First-principles data

compound & space group & case & functional & remark & Seebeck coefficient α for a doping density of 1e+18/cm³ at 600 K [uV/K] & Seebeck coefficient α for a doping density of 1e+19/cm³ at 600 K [uV/K] & Seebeck coefficient α for a doping density of 1e+20/cm³ at 600 K [uV/K] & Seebeck coefficient α for a doping density of 1e+21/cm³ at 600 K [uV/K] \\
\hline
RbSc5Te8 & C2/m & electrons & HSE06 + SOC & - & -625 & -436 & -243 & -78 \\
monoclinic Na3P3O6N3H3·H2O & No. 5 & hole carriers & r2SCAN + SOC & The holes are so heavy that they may hop rather than move in bands, which the calculation assumes & 773 & 574 & 376 & 174 \\
2H-InCuO2 & - & hole carriers & HSE06 + SOC & - & 830 & 632 & 434 & 237 \\
monoclinic MgCa2Li4Si2N6 & No. 12 & hole carriers & HSE06 + SOC & - & 772 & 574 & 377 & 186 \\
BaSr3Ca2Mo2O12 & R3m & electrons & HSE06 + SOC & - & -707 & -509 & -313 & -131 \\
Ba6SnNb4O18 & R-3m & electrons & HSE06 + SOC & - & -809 & -611 & -413 & -217 \\
Na2CuP & Cmcm & electrons & r2SCAN + SOC & The undoped crystal's own electrons and holes change the coefficient by 10 μV/K or more up to 10¹⁸ per cm³ at 900 K, and the second set's often at heavier doping and lower temperature too. Those values hang on the gap, and on giving electrons and holes the same relaxation time. r2SCAN usually makes a gap too narrow. HSE06 gives these bands a gap of 1.31 eV & -505 & -311 & -153 & -66 \\
monoclinic VLiO3 & - & electron transport & HSE06 + SOC & The electrons are so heavy that they may hop rather than move in bands, which the calculation assumes & -802 & -604 & -406 & -211 \\